Simulation summary

Calculations on Tl2PuGeTe4 (space group P2/m) with r²SCAN+rVV10 yield a mean atomic volume of 33 A^3/atom. With r²SCAN+U, we obtain for RbPb₂MoF₈ (space group P2/m) a zz component of the Rb electric-field-gradient tensor in its principal axis system of -4.87 ×10²¹ V/m², a η of the EFG at Rb of 0.28, a magnitude of CQ(Rb) of 15.7 MHz, a Rb NQR frequency ν_NQR (highest line) of 7.96 MHz, a zz component of the Pb electric-field-gradient tensor in its principal axis system of -17.8 ×10²¹ V/m² and a η of the EFG at Pb of 0.94. With r2SCAN meta-GGA, we obtain for Ru₅CuGa₆ (space group Immm) a bulk resistivity times mean free path along the axis where the product is largest of 24.8 ×10⁻¹⁶ Ω m². With r2SCAN meta-GGA, we obtain for PdPtAgZn (space group P4mm) a perceptual lightness L* of 80, a color coordinate a* of 3, a b* value of 1 and a colour coordinate C* (CIELAB) of 3. Calculations on Rb₂LiFeH₆ (space group P-3m1) with r²SCAN shifted to the HSE06 gap yield a no(589 nm) of 1.68 and a refractive index nc at 589 nm of 1.72. Calculations on SrPdPtBi₂ (space group P2₁/m) with r²SCAN+rVV10 yield a perceptual lightness L* of 72, a color coordinate a* of 7, a b* value of 10 and a colour coordinate C* (CIELAB) of 13. Calculations on Ti₄CoNi (space group F-43m) with r2SCAN meta-GGA yield a bulk modulus B of 154 GPa. Calculations on Zr2TaFe (space group P4mm) with r2SCAN meta-GGA yield an ε2^inter(3 eV) of 17 and an ε2^inter(5 eV) of 10.